Relaxed structures from a DFT study of a C dangling bond (backed by three Si, a C adatom on the hollow site) near the interface of SiO2 on the polar faces of 4H-SiC (model 3)

They can include metastable forms and reference structures, such as a clean host or a free molecule. Learned potentials proposed many of the starting structures, and made any amorphous part.

A reaction's end (C91H9O62Si119, net moment 1 μB), relaxed in r2SCAN:
281
Lattice="11.0972 0 0 -0.4268 11.089 0 -0.2774 0.1456 26.3739" pbc="T T T"
C 4.119 4.498 0.592
C 3.269 7.487 0.578
C 0.034 0.054 0.74
C 8.028 0.791 0.663
C 5.025 1.527 0.689
C 1.955 2.186 0.743
C 10.125 3.014 0.719
C 7.132 3.768 0.665
C 1.15 5.223 0.734
C 6.308 6.711 0.75
C 5.505 9.647 0.667
C 9.293 5.969 0.783
C 0.329 8.175 0.782
C 8.506 8.985 0.811
C 2.412 10.412 0.834
Si 3.712 2.754 1.224
Si 9.768 1.265 1.265
Si 6.734 2.03 1.299
Si 0.722 3.499 1.326
Si 8.844 4.244 1.311
Si 5.846 4.983 1.293
Si 2.862 5.741 1.254
Si 8.024 7.206 1.334
Si 5.008 7.943 1.291
Si 4.186 10.886 1.274
Si -0.109 6.458 1.357
Si 2.025 8.659 1.365
Si 10.225 9.447 1.397
Si 7.169 10.186 1.361
Si 1.621 0.546 1.612
C 9.725 1.276 3.191
C 6.723 2.022 3.19
C 3.719 2.761 3.155
C 0.743 3.499 3.22
C 8.849 4.237 3.206
C 5.855 4.98 3.185
C 2.881 5.73 3.168
C -0.101 6.46 3.242
C 8.011 7.217 3.221
C 5.006 7.941 3.19
C 7.161 10.164 3.233
C 4.166 10.888 3.191
C 2.036 8.665 3.253
C 10.172 9.425 3.274
C 1.61 0.543 3.402
Si 6.297 0.299 3.842
Si 8.435 2.51 3.829
Si 5.433 3.256 3.812
Si 2.455 4.001 3.819
Si 7.571 5.475 3.829
Si 4.58 6.215 3.824
Si 6.719 8.433 3.842
Si 3.341 1.048 3.878
Si 0.306 1.792 3.897
Si 10.56 4.736 3.851
Si 1.607 6.943 3.862
Si 9.721 7.695 3.871
Si 3.74 9.168 3.855
Si 0.763 9.884 3.936
Si 8.875 10.652 3.865
C 6.298 0.295 5.738
C 8.432 2.511 5.729
C 5.439 3.255 5.715
C 2.46 3.998 5.725
C 10.566 4.739 5.745
C 7.573 5.475 5.728
C 4.585 6.215 5.724
C 6.717 8.428 5.739
C 3.326 1.044 5.766
C 0.314 1.785 5.778
C 1.609 6.948 5.756
C 9.714 7.692 5.763
C 3.738 9.171 5.753
C 0.757 9.896 5.809
C 8.864 10.645 5.758
Si 6.721 2.022 6.349
Si 5.863 4.982 6.348
Si 1.606 0.548 6.394
Si 9.706 1.282 6.379
Si 3.74 2.772 6.367
Si 0.752 3.514 6.372
Si 8.857 4.242 6.353
Si 2.886 5.718 6.371
Si -0.099 6.463 6.381
Si 8.001 7.199 6.366
Si 5.013 7.933 6.372
Si 2.039 8.666 6.404
Si 10.138 9.412 6.406
Si 7.153 10.15 6.371
Si 4.169 10.893 6.382
C 6.718 2.019 8.234
C 8.864 4.247 8.237
C 5.861 4.981 8.238
C 1.599 0.545 8.284
C 9.706 1.276 8.256
C 3.732 2.769 8.254
C 0.755 3.513 8.257
C 2.884 5.721 8.264
C -0.091 6.474 8.271
C 8.005 7.201 8.254
C 5.01 7.927 8.266
C 2.035 8.672 8.294
C 10.139 9.415 8.297
C 7.153 10.143 8.263
C 4.162 10.89 8.266
Si 7.148 3.75 8.847
Si 10.981 0.053 8.922
Si 7.997 0.786 8.877
Si 5.008 1.533 8.88
Si 2.027 2.276 8.895
Si 10.142 3 8.862
Si 4.156 4.489 8.895
Si 1.18 5.236 8.904
Si 9.297 5.982 8.873
Si 6.303 6.701 8.885
Si 3.305 7.435 8.924
Si 0.328 8.196 8.94
Si 8.437 8.914 8.922
Si 5.442 9.653 8.89
Si 2.455 10.399 8.914
C 10.143 2.99 10.735
C 7.157 3.753 10.718
C 10.968 0.06 10.832
C 7.983 0.78 10.761
C 4.999 1.534 10.771
C 2.016 2.276 10.785
C 4.151 4.486 10.795
C 1.177 5.24 10.804
C 9.319 5.991 10.753
C 6.312 6.695 10.777
C 3.297 7.43 10.836
C 8.446 8.905 10.838
C 5.44 9.643 10.776
C 2.453 10.404 10.81
C 0.336 8.215 10.859
Si 8.886 4.252 11.285
Si 1.591 0.552 11.422
Si 9.66 1.296 11.424
Si 6.715 2.039 11.351
Si 3.715 2.762 11.421
Si 0.731 3.511 11.39
Si 5.879 4.964 11.373
Si 8.023 7.157 11.442
Si 5.021 7.913 11.405
Si 7.147 10.139 11.401
Si 4.171 10.887 11.398
Si 2.873 5.699 11.479
Si -0.083 6.484 11.451
Si 2.049 8.696 11.497
Si 10.142 9.436 11.513
C 8.934 4.273 13.088
C 6.701 2.049 13.204
C 5.872 4.936 13.232
C 1.582 0.574 13.304
C 9.606 1.31 13.348
C 3.689 2.749 13.324
C 0.698 3.517 13.268
C 5.031 7.879 13.278
C 7.134 10.117 13.276
C 4.189 10.885 13.281
C 2.871 5.672 13.441
C -0.051 6.502 13.363
C 8.032 7.111 13.369
C 2.084 8.722 13.439
C 10.148 9.463 13.478
Si 6.318 0.34 13.811
Si 0.234 1.796 13.829
Si 3.324 1.013 13.882
Si 8.337 2.699 13.883
Si 5.417 3.236 13.892
Si 10.538 4.777 13.862
Si 7.6 5.269 13.905
Si 4.638 6.141 13.896
Si 6.743 8.354 13.859
Si 2.365 3.906 14.009
Si 1.655 6.993 14.042
Si 9.723 7.686 14.013
Si 3.86 9.163 13.981
Si 8.776 10.669 14.003
Si 0.799 9.989 14.068
C 7.787 3.918 15.278
O 6.434 0.517 15.429
O 0.093 1.861 15.442
H 5.386 3.215 15.368
O 3.401 0.87 15.51
O 10.337 4.886 15.502
O 4.849 6.003 15.507
H 9.719 7.649 15.496
O 6.712 8.256 15.486
O 2.059 3.621 15.649
O 4.237 9.149 15.615
O 8.469 10.686 15.641
O 1.764 7.167 15.685
O 1.018 10.246 15.712
H 7.624 3.87 16.348
Si 1.016 2.645 16.506
Si 5.561 8.751 16.517
Si 7.124 11.093 16.476
Si 2.405 0.178 16.582
Si 10.55 4.895 17.101
Si 4.728 6.064 17.102
Si 1.883 6.751 17.247
O 1.704 1.449 17.333
O 6.33 9.939 17.315
O 7.926 1.207 17.468
O -0.002 3.422 17.496
O 3.199 5.875 17.526
O 5.225 7.55 17.546
O 0.633 5.848 17.575
O 5.551 4.874 17.796
O 2.749 10.55 17.795
O 9.343 5.514 17.997
O 1.845 7.879 18.406
Si 7.624 1.673 18.964
O 7.072 3.19 19.015
Si 5.755 4.109 19.203
Si 9.64 6.282 19.427
O 10.523 7.663 19.415
Si 2.604 10.544 19.41
O 4.497 3.177 19.615
O 6.545 0.692 19.689
Si 0.925 8.237 19.706
O 9.018 1.605 19.785
O 1.176 9.848 19.822
O 3.854 9.626 19.907
O 3.089 0.95 20.049
O 8.188 6.688 19.989
O 5.998 5.224 20.346
O 10.42 5.18 20.343
O 5.895 7.881 20.509
Si 3.869 2.191 20.75
Si 6.79 6.564 20.781
Si 4.792 8.944 21.035
O 1.371 7.637 21.157
Si 6.293 0.61 21.302
Si 9.069 1.695 21.392
O 5.042 1.556 21.673
O 2.94 3.064 21.736
O 9.425 3.195 21.828
Si 10.367 4.503 21.808
O 5.594 10.168 21.753
O 10.14 0.662 22.007
O 7.619 1.241 21.986
O 3.824 8.141 22.041
O 2.806 5.71 22.082
Si 2.478 7.287 22.287
O 0.708 4.147 22.422
O 7.131 6.401 22.36
Si 2.309 4.263 22.609
O 9.664 5.573 22.774
O 8.737 9.639 23.251
Si 8.272 6.002 23.424
Si 9.503 11.057 23.443
O 2.019 7.604 23.848
O -0.125 11.011 24.113
O 2.713 4.193 24.193
O 8.673 7.281 24.311
Si 8.058 8.742 24.417
O 9.034 0.835 24.463
O 7.78 4.908 24.48
O 6.451 8.616 24.516
O 5.286 4.144 24.597
O 7.14 2.431 24.656
O 4.078 6.412 24.75
O 3.96 9.117 24.678
O 5.964 11.104 24.657
Si 3.167 7.737 25.042
Si 3.919 4.828 25.097
Si 7.594 0.994 25.184
Si 6.763 3.882 25.185
Si 5.386 9.676 25.185
Si 0.822 0.391 25.558
O 1.361 1.966 25.695
O 8.538 9.443 25.786
O 1.746 10.548 25.782
H 4.755 1.654 25.964
H 9.882 3.183 25.994
H 0.818 5.362 26.009
H 6.049 6.856 26.028
H 9.05 6.13 26.068
H 0.052 8.333 26.057

A reaction's end (C91H9O62Si119, net moment 1 μB), relaxed in HSE06:
281
Lattice="11.0972 0 0 -0.4268 11.089 0 -0.2774 0.1456 26.3739" pbc="T T T"
C 4.113 4.496 0.614
C 3.27 7.485 0.592
C 8.028 0.791 0.68
C 5.023 1.527 0.708
C 10.124 3.014 0.736
C 7.126 3.765 0.685
C 5.503 9.647 0.686
C 0.034 0.056 0.755
C 1.952 2.183 0.753
C 1.149 5.222 0.751
C 9.291 5.97 0.795
C 6.307 6.711 0.767
C 0.329 8.174 0.797
C 8.508 8.981 0.818
C 2.407 10.413 0.837
Si 3.708 2.752 1.244
Si 9.768 1.266 1.282
Si 6.731 2.028 1.316
Si 0.722 3.499 1.344
Si 8.842 4.244 1.325
Si 5.841 4.983 1.309
Si 2.86 5.742 1.271
Si 5.006 7.942 1.306
Si 4.182 10.885 1.288
Si -0.11 6.457 1.372
Si 8.024 7.206 1.352
Si 2.026 8.66 1.376
Si 10.225 9.447 1.412
Si 7.172 10.184 1.371
Si 1.621 0.545 1.627
C 9.726 1.276 3.203
C 6.724 2.022 3.203
C 3.718 2.761 3.169
C 0.743 3.499 3.234
C 8.85 4.237 3.218
C 5.854 4.98 3.197
C 2.881 5.731 3.181
C 8.012 7.216 3.234
C 5.005 7.941 3.2
C 7.163 10.162 3.242
C 4.165 10.888 3.2
C -0.102 6.46 3.254
C 2.037 8.666 3.262
C 10.174 9.427 3.287
C 1.611 0.544 3.416
Si 6.298 0.297 3.847
Si 8.436 2.509 3.837
Si 5.433 3.256 3.82
Si 2.455 4.002 3.829
Si 7.572 5.475 3.837
Si 4.58 6.216 3.832
Si 6.719 8.432 3.848
Si 3.342 1.048 3.886
Si 0.308 1.793 3.907
Si 10.561 4.736 3.86
Si 1.607 6.944 3.87
Si 9.723 7.696 3.879
Si 3.74 9.169 3.861
Si 0.765 9.886 3.945
Si 8.877 10.653 3.873
C 6.3 0.293 5.739
C 8.436 2.511 5.733
C 5.441 3.255 5.717
C 2.461 4 5.73
C 7.576 5.475 5.731
C 4.585 6.216 5.726
C 6.72 8.427 5.74
C 3.328 1.045 5.77
C 0.319 1.787 5.785
C 10.571 4.739 5.752
C 1.61 6.951 5.761
C 9.718 7.695 5.767
C 3.738 9.173 5.754
C 0.76 9.9 5.816
C 8.868 10.647 5.763
Si 6.723 2.021 6.346
Si 5.865 4.983 6.344
Si 1.61 0.552 6.401
Si 9.712 1.284 6.38
Si 3.74 2.773 6.365
Si 0.756 3.514 6.381
Si 8.863 4.243 6.353
Si 2.886 5.721 6.371
Si -0.097 6.465 6.384
Si 8.007 7.2 6.363
Si 5.013 7.935 6.367
Si 2.04 8.669 6.406
Si 10.142 9.415 6.408
Si 7.155 10.148 6.367
Si 4.171 10.893 6.379
C 6.721 2.017 8.227
C 3.733 2.771 8.245
C 8.872 4.247 8.233
C 5.863 4.984 8.229
C 8.015 7.202 8.245
C 1.605 0.553 8.292
C 9.717 1.279 8.255
C 0.761 3.513 8.269
C 2.883 5.724 8.259
C -0.09 6.475 8.273
C 5.01 7.932 8.253
C 2.036 8.675 8.293
C 10.146 9.419 8.297
C 7.157 10.139 8.252
C 4.163 10.89 8.259
Si 7.157 3.752 8.827
Si 10.99 0.057 8.925
Si 8.009 0.781 8.856
Si 5.004 1.535 8.863
Si 2.04 2.282 8.911
Si 10.147 3.002 8.869
Si 4.153 4.488 8.879
Si 1.181 5.239 8.905
Si 9.3 5.978 8.873
Si 6.309 6.711 8.858
Si 3.306 7.438 8.915
Si 0.33 8.196 8.939
Si 8.444 8.915 8.913
Si 5.445 9.656 8.877
Si 2.458 10.402 8.911
C 8.005 0.768 10.727
C 4.994 1.533 10.744
C 10.148 2.992 10.748
C 7.163 3.753 10.69
C 6.318 6.715 10.733
C -0.113 0.065 10.833
C 2.043 2.289 10.816
C 4.145 4.489 10.77
C 1.176 5.243 10.801
C 9.32 5.983 10.756
C 3.297 7.434 10.821
C 8.457 8.906 10.823
C 5.443 9.649 10.76
C 2.454 10.408 10.804
C 0.337 8.212 10.856
Si 6.721 2.019 11.27
Si 8.882 4.248 11.301
Si 5.875 4.984 11.289
Si 1.605 0.562 11.431
Si 9.669 1.291 11.419
Si 0.739 3.518 11.401
Si 8.025 7.161 11.418
Si 5.023 7.917 11.377
Si 7.155 10.137 11.376
Si 4.172 10.89 11.381
Si 3.759 2.778 11.451
Si 2.871 5.704 11.462
Si -0.085 6.481 11.453
Si 2.05 8.699 11.483
Si 10.15 9.439 11.506
C 6.712 1.99 13.08
C 8.918 4.262 13.126
C 5.853 4.994 13.103
C 5.028 7.882 13.247
C 7.142 10.108 13.249
C 1.605 0.598 13.315
C 9.616 1.302 13.347
C 0.713 3.527 13.278
C 8.031 7.116 13.338
C 4.191 10.883 13.263
C 3.79 2.782 13.421
C 2.863 5.683 13.415
C -0.057 6.499 13.368
C 2.082 8.73 13.416
C 10.158 9.467 13.466
Si 6.324 0.326 13.763
Si 0.242 1.81 13.839
Si 8.292 2.647 13.825
Si 5.624 3.297 13.849
Si 7.541 5.291 13.844
Si 4.628 6.142 13.847
Si 6.739 8.351 13.822
Si 3.362 1.025 13.903
Si 10.527 4.774 13.881
Si 3.856 9.16 13.949
Si 2.395 3.922 14.016
Si 1.654 7.005 14.026
Si 9.718 7.69 13.998
Si 8.777 10.66 13.989
Si 0.81 10.002 14.059
C 7.145 3.737 14.992
O 6.45 0.537 15.377
O 6.705 8.225 15.443
O 3.433 0.845 15.524
O 0.094 1.913 15.451
O 10.253 4.863 15.509
O 4.838 5.92 15.453
H 9.691 7.657 15.478
O 2.085 3.643 15.645
O 4.229 9.122 15.577
O 8.453 10.665 15.621
O 1.791 7.211 15.659
O 1.022 10.258 15.703
Si 7.098 11.062 16.443
Si 1.048 2.678 16.505
Si 5.547 8.703 16.468
Si 2.41 0.179 16.583
H 8.436 3.603 16.839
H 8.963 3.127 17.064
Si 10.52 4.909 17.103
Si 4.702 6.009 17.051
Si 1.871 6.777 17.219
O 1.721 1.463 17.312
O 6.291 9.904 17.255
O 7.882 1.118 17.493
O 0.093 3.488 17.52
O 0.573 5.936 17.485
O 3.167 5.866 17.474
O 5.216 7.491 17.48
O 5.49 4.814 17.771
O 2.731 10.552 17.809
O 9.349 5.539 18.039
O 1.855 7.866 18.417
Si 7.574 1.618 18.971
O 7.007 3.126 19.025
Si 5.723 4.088 19.193
O 10.534 7.68 19.437
Si 2.598 10.546 19.423
Si 9.647 6.309 19.456
O 6.507 0.642 19.71
O 4.456 3.195 19.657
Si 0.939 8.235 19.716
O 8.977 1.562 19.777
O 1.176 9.845 19.831
O 3.841 9.628 19.928
O 8.198 6.729 20.013
O 3.076 0.95 20.063
O 6.017 5.234 20.29
O 10.42 5.211 20.38
O 5.887 7.883 20.506
Si 3.846 2.188 20.777
Si 6.787 6.568 20.767
Si 4.783 8.937 21.045
O 1.385 7.641 21.166
Si 6.269 0.595 21.321
Si 9.049 1.672 21.38
O 5.024 1.547 21.688
O 2.916 3.045 21.775
O 9.431 3.171 21.783
Si 10.352 4.488 21.819
O 5.572 10.157 21.78
O 10.117 0.649 22.014
O 7.6 1.236 21.985
O 3.83 8.118 22.047
O 2.786 5.696 22.099
O 7.107 6.375 22.347
Si 2.481 7.276 22.299
O 0.689 4.14 22.445
Si 2.288 4.254 22.633
O 9.621 5.512 22.808
O 8.76 9.631 23.277
Si 8.233 5.989 23.426
Si 9.502 11.059 23.457
O 2.033 7.597 23.861
O -0.126 11.044 24.125
O 2.691 4.196 24.216
O 8.659 7.271 24.29
Si 8.069 8.737 24.432
O 9.021 0.818 24.479
O 7.713 4.936 24.505
O 6.464 8.635 24.539
O 5.253 4.094 24.629
O 7.158 2.438 24.676
O 3.971 9.103 24.698
O 5.95 11.114 24.687
O 4.081 6.394 24.772
Si 3.904 4.814 25.119
Si 3.178 7.725 25.055
Si 7.589 0.996 25.203
Si 6.74 3.875 25.207
Si 5.388 9.679 25.206
Si 0.821 0.4 25.576
O 1.362 1.97 25.728
O 8.557 9.408 25.81
O 1.742 10.559 25.804
H 4.753 1.656 25.984
H 9.883 3.183 26.013
H 0.818 5.359 26.028
H 6.048 6.857 26.047
H 9.043 6.134 26.08
H 0.05 8.331 26.074

A reaction's end (C91H9O62Si119, net moment 1 μB), relaxed in HSE06:
281
Lattice="11.0972 0 0 -0.4268 11.089 0 -0.2774 0.1456 26.3739" pbc="T T T"
C 4.114 4.496 0.613
C 3.27 7.486 0.592
C 8.028 0.791 0.68
C 5.024 1.528 0.708
C 10.125 3.015 0.737
C 7.128 3.766 0.685
C 5.503 9.647 0.686
C 0.034 0.056 0.755
C 1.952 2.184 0.754
C 1.149 5.223 0.752
C 9.291 5.97 0.797
C 6.307 6.712 0.768
C 0.329 8.175 0.798
C 8.508 8.982 0.819
C 2.407 10.414 0.837
Si 3.708 2.752 1.244
Si 9.768 1.266 1.283
Si 6.732 2.029 1.317
Si 0.722 3.499 1.345
Si 8.843 4.245 1.327
Si 5.842 4.983 1.309
Si 2.86 5.742 1.271
Si 5.006 7.942 1.306
Si 4.182 10.886 1.288
Si -0.11 6.458 1.373
Si 8.024 7.207 1.353
Si 2.025 8.661 1.377
Si 10.225 9.448 1.413
Si 7.172 10.184 1.372
Si 1.621 0.546 1.627
C 9.726 1.277 3.204
C 6.724 2.022 3.203
C 3.718 2.762 3.169
C 0.743 3.5 3.234
C 8.851 4.238 3.219
C 5.855 4.981 3.197
C 2.881 5.732 3.18
C 8.013 7.217 3.235
C 5.005 7.942 3.201
C 7.163 10.163 3.243
C 4.165 10.889 3.201
C -0.101 6.461 3.255
C 2.037 8.668 3.262
C 10.174 9.427 3.287
C 1.611 0.544 3.416
Si 6.298 0.298 3.848
Si 8.437 2.51 3.838
Si 5.433 3.256 3.82
Si 2.455 4.003 3.829
Si 7.573 5.476 3.838
Si 4.58 6.217 3.832
Si 6.72 8.433 3.849
Si 3.342 1.049 3.887
Si 0.308 1.794 3.908
Si 10.562 4.737 3.861
Si 1.607 6.945 3.871
Si 9.723 7.698 3.88
Si 3.74 9.17 3.862
Si 0.765 9.887 3.946
Si 8.877 10.654 3.874
C 6.3 0.294 5.739
C 8.436 2.512 5.734
C 5.441 3.256 5.718
C 2.461 4.001 5.731
C 7.576 5.476 5.732
C 4.585 6.217 5.726
C 6.72 8.428 5.741
C 3.328 1.046 5.771
C 0.319 1.789 5.785
C 10.571 4.741 5.753
C 1.61 6.952 5.761
C 9.719 7.697 5.769
C 3.738 9.174 5.754
C 0.76 9.901 5.817
C 8.868 10.648 5.764
Si 6.723 2.022 6.346
Si 5.865 4.984 6.345
Si 1.61 0.554 6.402
Si 9.712 1.285 6.382
Si 3.74 2.774 6.365
Si 0.757 3.515 6.383
Si 8.863 4.244 6.354
Si 2.886 5.722 6.371
Si -0.096 6.466 6.386
Si 8.007 7.201 6.364
Si 5.013 7.937 6.367
Si 2.04 8.67 6.407
Si 10.142 9.416 6.41
Si 7.156 10.149 6.368
Si 4.171 10.894 6.38
C 6.722 2.018 8.227
C 3.734 2.773 8.245
C 8.873 4.248 8.234
C 5.863 4.985 8.229
C 8.015 7.204 8.246
C 1.605 0.555 8.294
C 9.717 1.28 8.255
C 0.762 3.514 8.27
C 2.883 5.725 8.259
C -0.09 6.476 8.274
C 5.01 7.934 8.254
C 2.036 8.676 8.294
C 10.146 9.421 8.299
C 7.158 10.14 8.254
C 4.163 10.892 8.26
Si 7.157 3.753 8.828
Si 10.99 0.059 8.928
Si 8.01 0.782 8.857
Si 5.005 1.537 8.864
Si 2.041 2.284 8.913
Si 10.147 3.003 8.87
Si 4.153 4.49 8.879
Si 1.181 5.24 8.906
Si 9.3 5.98 8.875
Si 6.309 6.713 8.859
Si 3.307 7.439 8.915
Si 0.33 8.197 8.941
Si 8.444 8.916 8.916
Si 5.446 9.657 8.878
Si 2.458 10.403 8.912
C 8.005 0.769 10.728
C 4.995 1.535 10.744
C 10.149 2.993 10.748
C 7.163 3.755 10.689
C 6.319 6.717 10.733
C -0.114 0.068 10.837
C 2.045 2.291 10.818
C 4.144 4.491 10.768
C 1.176 5.245 10.803
C 9.319 5.984 10.758
C 3.298 7.436 10.822
C 8.457 8.905 10.827
C 5.443 9.651 10.761
C 2.454 10.41 10.804
C 0.337 8.213 10.858
Si 6.723 2.021 11.27
Si 8.881 4.248 11.301
Si 5.874 4.988 11.287
Si 1.606 0.564 11.433
Si 9.667 1.295 11.425
Si 0.74 3.519 11.402
Si 8.024 7.159 11.425
Si 5.024 7.919 11.378
Si 7.155 10.138 11.378
Si 4.173 10.893 11.38
Si 3.762 2.78 11.454
Si 2.872 5.706 11.462
Si -0.086 6.481 11.455
Si 2.05 8.701 11.482
Si 10.15 9.44 11.509
C 6.717 1.999 13.078
C 8.909 4.26 13.123
C 5.854 4.995 13.099
C 5.028 7.884 13.249
C 1.606 0.6 13.316
C 0.713 3.528 13.279
C 8.028 7.11 13.348
C 7.142 10.112 13.251
C 4.193 10.887 13.261
C 9.612 1.309 13.355
C 3.799 2.787 13.426
C 2.865 5.685 13.415
C -0.06 6.496 13.372
C 2.083 8.732 13.414
C 10.157 9.467 13.469
Si 6.327 0.336 13.76
Si 0.242 1.811 13.841
Si 8.279 2.662 13.848
Si 4.631 6.142 13.846
Si 6.74 8.352 13.827
Si 3.365 1.03 13.903
Si 5.645 3.308 13.856
Si 10.518 4.769 13.877
Si 7.533 5.271 13.858
Si 3.857 9.165 13.946
Si 2.398 3.923 14.014
Si 1.654 7.007 14.023
Si 9.715 7.689 14.001
Si 8.778 10.665 13.99
Si 0.811 10.003 14.058
C 7.143 3.743 15.078
O 6.454 0.553 15.375
O 3.437 0.843 15.524
O 0.103 1.91 15.454
O 10.232 4.84 15.507
O 4.841 5.923 15.456
H 9.694 7.657 15.483
O 6.701 8.236 15.45
O 2.091 3.644 15.645
O 4.229 9.138 15.575
O 8.455 10.669 15.624
O 1.792 7.218 15.655
O 1.023 10.257 15.702
H 7.106 3.748 16.161
Si 7.102 11.077 16.439
Si 1.059 2.674 16.505
Si 5.543 8.722 16.47
Si 2.413 0.174 16.58
H 8.921 3.247 16.904
Si 10.51 4.888 17.1
Si 4.686 6.027 17.051
Si 1.854 6.776 17.212
O 1.731 1.46 17.314
O 6.291 9.924 17.257
O 7.893 1.155 17.474
O 0.112 3.486 17.528
O 0.543 5.946 17.46
O 3.151 5.866 17.467
O 5.196 7.511 17.48
O 5.48 4.84 17.781
O 2.728 10.541 17.806
O 9.333 5.494 18.045
O 1.842 7.856 18.416
Si 7.586 1.642 18.959
O 7.018 3.152 18.985
Si 5.722 4.094 19.191
O 10.525 7.659 19.434
Si 2.591 10.538 19.42
Si 9.64 6.285 19.453
O 4.467 3.18 19.644
O 6.516 0.667 19.695
Si 0.928 8.225 19.716
O 8.982 1.585 19.776
O 1.169 9.835 19.829
O 3.838 9.622 19.921
O 8.191 6.708 20.009
O 3.072 0.942 20.059
O 6.012 5.22 20.307
O 10.421 5.195 20.379
O 5.882 7.87 20.506
Si 3.846 2.181 20.768
Si 6.785 6.558 20.773
Si 4.782 8.933 21.038
O 1.378 7.635 21.167
Si 6.274 0.597 21.306
Si 9.051 1.675 21.381
O 5.022 1.539 21.678
O 2.922 3.049 21.762
O 9.432 3.17 21.801
Si 10.357 4.485 21.825
O 5.584 10.156 21.756
O 10.115 0.644 22.009
O 7.599 1.237 21.977
O 3.826 8.124 22.045
O 2.789 5.698 22.098
Si 2.478 7.278 22.299
O 0.696 4.137 22.445
O 7.112 6.372 22.351
Si 2.295 4.253 22.629
O 9.631 5.52 22.806
O 8.761 9.629 23.277
Si 8.242 5.987 23.429
Si 9.501 11.058 23.456
O 2.031 7.599 23.86
O -0.127 11.047 24.125
O 2.702 4.191 24.211
O 8.659 7.271 24.295
Si 8.068 8.736 24.433
O 9.018 0.82 24.474
O 7.731 4.926 24.504
O 6.463 8.633 24.538
O 5.263 4.108 24.627
O 7.15 2.435 24.676
O 3.971 9.104 24.697
O 5.951 11.111 24.686
O 4.078 6.397 24.77
Si 3.909 4.816 25.118
Si 3.176 7.727 25.056
Si 7.587 0.994 25.203
Si 6.746 3.876 25.208
Si 5.388 9.678 25.206
Si 0.82 0.402 25.576
O 1.362 1.971 25.728
O 8.554 9.41 25.81
O 1.741 10.56 25.804
H 4.754 1.656 25.984
H 9.882 3.183 26.014
H 0.818 5.36 26.028
H 6.049 6.858 26.047
H 9.044 6.134 26.082
H 0.05 8.332 26.075
